Q: What does HSE06 give for Sr on Rb's site in Rb2Pd3Se4 [Fddd] (remark: further charges may be stable)?
A: The (1+/0) thermodynamic transition level above the valence band edge is 1.52 eV and the (1+/0) thermodynamic transition level below the conduction band edge is 0.11 eV.

Q: What does r2SCAN give for a (0001)-oriented surface of TmMn₂ [P6₃/mmc, no. 194] (terminated by half a layer of Mn over Tm) (remark: 4f moments left out)?
A: The site-projected magnetic moment of the outermost Mn atoms is 4.02 μ_B.

Q: What does r²SCAN with HSE06 band edges give for indium on the silicon site (In_Si) in orthorhombic ruthenium sesquisilicide (crystallographic site 8d, x/a = 0.13, y/b = 0.4, z/c = 0.4)?
A: The (0/1−) thermodynamic transition level above the valence band edge is 0.00 eV and the (0/1−) thermodynamic transition level below the conduction band edge is 1.09 eV.

Q: What does r2SCAN give for a (100)-oriented surface of barium gadolinium niobate [I4/m, no. 87] (terminated by O over O and Ba₂GdNbO₂)?
A: The calculated surface electronic gap is 3.15 eV.

Q: What does r²SCAN with HSE06 band edges give for arsenic on the gallium site (As_Ga) in β-gallium oxide [C2/m, no. 12] (Wyckoff position 4i (0.34, 0, 0.19)) (remark: further charges may be stable)?
A: The spectral width of the emission at T = 300 K (h⁺ capture, initial q = 0) is 0.68 eV.

Task: estimate the r²SCAN+rVV10 result for WO(P2O7) [C2/m].
Answer: distance to the convex hull 0.0 meV per atom, crystal binding energy relative to isolated atoms 5.77 eV per atom, calculated density 4.65 g/cm3 and formation energy E_f calculated with spin–orbit coupling (SOC) -2.288 eV per atom

Task: estimate the DD-RSH-CAM result for Li on Sr's site in Sr3P6O6N8 [P-3] (site 2d at 1/3 2/3 0.12) (remark: further charges may be stable).
Answer: (0/1−) thermodynamic transition level above the valence band edge 1.19 eV and (0/1−) thermodynamic transition level below the conduction band edge 6.19 eV

Q: What does HSE06 give for the (01-12) surface of 15R-ZnS [R3m] (ending in half a plane of S over Zn, S, Zn and S, from the bulk band edges)?
A: The EA is 3.54 eV.
Measurements on ZnS (zincblende, F-43m) find an electron affinity of 3.9 eV.

Q: What does r²SCAN+rVV10 give for a (100)-oriented surface of Sr₃BiP [Pnma, no. 62] (terminated by 2 Sr over Bi)?
A: The outward displacement of the outermost Sr atoms relative to the slab centre is -0.48 angstrom.

Task: estimate the r²SCAN+rVV10 result for a (101)-oriented surface of Te₃SeO₈ [P-1, no. 2] (terminated by O over O, Se, O, Te (out of Te₂O), TeO (out of Te₂O), 2 O, O, O and Te).
Answer: calculated surface electronic gap 3.04 eV

Q: What does HSE06 give for a native silicon interstitial (Siᵢ) in beta-silicon nitride?
A: The emission FWHM at 300 K for electron capture in charge state +2 is 0.56 eV.

Q: What does r2SCAN give for In on Ga's site next to Li on Ga's site in wurtzite GaN [P63mc]?
A: The binding energy Eb (In_Ga[0] + Li_Ga[1+] -> (In_Ga-Li_Ga)[1+], > 0 is attractive) is 0.05 eV, the binding energy Eb (In_Ga[0] + Li_Ga[0] -> (In_Ga-Li_Ga)[0], > 0 is attractive) is 0.05 eV, the binding energy Eb (In_Ga[0] + Li_Ga[1−] -> (In_Ga-Li_Ga)[1−], > 0 is attractive) is 0.04 eV and the binding energy Eb (In_Ga[0] + Li_Ga[2−] -> (In_Ga-Li_Ga)[2−], > 0 is attractive) is 0.01 eV.

Q: What does r2SCAN give for a (100)-oriented surface of L12 NbRh₃ (terminated by 2 Rh over NbRh and, on the other side, terminated by NbRh over 2 Rh)?
A: The avg. surface energy γs is 2.81 J/m² and the average isotropic surface stress (positive = tensile) is 2.2 N/m.

Task: estimate the r2SCAN result for a (100)-oriented surface of spinel magnesium gallate (terminated by half a layer of Mg over 2 O, from the bulk band edges).
Answer: EA 2.84 eV

Q: What does r2SCAN give for a (001)-oriented surface of BaSr(O₂)₂ [C2/m, no. 12] (terminated by O over Ba, from the bulk band edges)?
A: The EA is -0.36 eV.

Task: estimate the r²SCAN+rVV10 result for a (001)-oriented surface of Sm(NH₂SO₃)₃·H₂O [P-1, no. 2] (terminated by O (out of SO) over half a layer of O, H, S (out of SO) and N₂HO) (remark: 4f levels left out).
Answer: filled surface-state position with respect to the VB maximum 0.90 eV and isotropic surface stress f (tensile positive) -0.2 N/m

Q: What does r²SCAN with HSE06 band edges give for a native dysprosium interstitial (Dyᵢ) in RbDyO₂ [R-3m, no. 166] (at the defect's most favorable μ limit) (remark: further charges may be stable)?
A: The formation energy in the +3 charge state with the Fermi level at the valence band maximum is -2.99 eV, the formation energy in the +2 charge state with the Fermi level at the valence band maximum is 1.23 eV and the formation energy in the +1 charge state with the Fermi level at the valence band maximum is 4.50 eV.

Q: What does r²SCAN+U give for the interchange of one La atom and one Ni atom in orthorhombic La4310 [Cmce, no. 64] (charge: 0)?
A: The site-exchange energy for two neighboring atoms is 4.73 eV.

Task: estimate the HSE06 result for hafnium on the aluminum site complexed with hafnium on the aluminum site (Hf_Al–Hf_Al) in theta-alumina.
Answer: binding energy Eb (Hf_Al[1+] + Hf_Al[1+] -> (Hf_Al-Hf_Al)[2+], > 0 is attractive) -0.40 eV, binding energy Eb (Hf_Al[0] + Hf_Al[1+] -> (Hf_Al-Hf_Al)[1+], > 0 is attractive) 0.52 eV and binding energy Eb (Hf_Al[0] + Hf_Al[0] -> (Hf_Al-Hf_Al)[0], > 0 is attractive) 0.95 eV

Q: What does r²SCAN with HSE06 band edges give for Pr on Ca's site in Ca3AlN3 [P21/c] (site 4e at 0.08 0.14 0.15, in the growth that favours it most) (remark: further charges may be stable)?
A: The midgap formation energy is 0.40 eV.

Task: estimate the DD-RSH-CAM result for interstitial H in brannerite-type CdV2O6 [C2/m].
Answer: (1+/0) thermodynamic transition level above the valence band edge 2.00 eV and (1+/0) thermodynamic transition level below the conduction band edge 2.68 eV

Q: What does r2SCAN give for a (100)-oriented surface of HfRhCuSn [F-43m, no. 216] (terminated by half a layer of RhCu over HfSn)?
A: The E_vac − EF is 4.22 eV.

Task: estimate the r²SCAN with HSE06 band edges result for nickel on the bismuth site (Ni_Bi) in Bi₂O₂(SO₄) [C2/c, no. 15] (at the defect's most favorable μ limit) (remark: further charges may be stable).
Answer: formation energy in the -3 charge state with the Fermi level at the valence band maximum 10.08 eV

Q: What does r²SCAN with HSE06 band edges give for a tellurium-on-zinc antisite defect (Te_Zn) in Zn₈TeSe₇ [F-43m, no. 216] (16e Wyckoff site, (x, y, z) = (0.62, 0.62, 0.62)) (remark: further charges may be stable)?
A: The (1−/2−) thermodynamic transition level above the valence band edge is 2.10 eV and the (1−/2−) thermodynamic transition level below the conduction band edge is 0.03 eV.